First-principles data

Compound  Space group  Theory  Average electron effective mass [m₀]
Mg4SSe2Te  P-4m2, no. 115  r2SCAN  0.23
BaScCuTe3  Cmcm, no. 63  vdW-DF2  0.60